First-principles data

## (101)-oriented alpha-cristobalite SiO2 with a silanol number of 4.9 OH/nm2 (all single silanols), reaction O-AlMe2* + OH → O-AlMe(CH2)* + H2O (hydrogen abstraction by a radical; following O-H* + AlMe3 → O-AlMe2* + CH4; the grafted Al is bonded to one O and one OH of the surface), 1.63 nm² cell
r2SCAN+rVV10 results
highest occupied level of the slab (before the step, relative to vacuum): -6.67 eV
lowest unoccupied level of the slab (before the step, relative to vacuum): -1.56 eV
highest occupied level of the slab (after the step, with any gaseous product gone, relative to vacuum): -6.20 eV
lowest unoccupied level of the slab (after the step, with any gaseous product gone, relative to vacuum): -3.19 eV